Sr2ErMoO6 (space group P21/c) was studied in r²SCAN+U, where its Er 5d orbital occupancy per atom equals 1.3, its normalized first moment of the occupied Er 5d projected density of states about the VBM equals -4.08 eV, its Mo 4d orbital occupancy per atom equals 3.5, its normalized first moment of the occupied Mo 4d projected density of states about the VBM equals -4.99 eV, its O 2p orbital occupancy per atom equals 5.0 and its normalized first moment of the occupied O 2p projected density of states about the VBM equals -3.52 eV. Within r²SCAN+rVV10, Sn$_3$S$_4$ (space group C2/m) is found to have a Sn 5s orbital occupancy per atom of 1.6, a normalized first moment of the occupied Sn 5s projected density of states about the VBM of -6.27 eV, a Sn 5p orbital occupancy per atom of 1.8, a S 3p orbital occupancy per atom of 4.6 and a normalized first moment of the occupied S 3p projected density of states about the VBM of -2.95 eV. RhLa$_2$Se (space group Cmcm) was studied in r²SCAN+rVV10, where its Se 4p orbital occupancy per atom equals 4.5 and its normalized first moment of the occupied Se 4p projected density of states about E$_F$ equals -4.27 eV. Within r2SCAN, Sc$_2$CuTlS$_4$ (space group Cmcm) is found to have a S 3p orbital occupancy per atom of 4.8 and a normalized first moment of the occupied S 3p projected density of states about the VBM of -3.54 eV.